Simulation summary

Calculations on intermediate, Mo-N cleavage in MoO2(OH)-NHMoO2OH by HCl (aq), oxidized Mo-nitride surface cluster model (3 further explicit waters, etchant at 1 mol/L, its parts already together, a path on which the metal first binds the new group; at this point: with the bond whole and a new group other than water on the metal) with ωB97M-V/SMD//B3LYP-D4 yield a Wiberg bond index (WBI) for the Mo-N bond to the departing group of 0.48, a central Mo atomic charge (IAO) of 1.73 e, an IAO-derived partial atomic charge on the N being displaced of -0.92 e and a WBI(Mo–Cl, new bond) of 0.67.